First-principles data

Task: estimate the SCAN0 result for RbAgHgSe<sub>2</sub> (No. 119).
Answer: calculated band gap 1.6 eV

Task: estimate the HSE result for SrCu<sub>2</sub>GeSb<sub>2</sub> (No. 164).
Answer: atomic volume 23 Å3/atom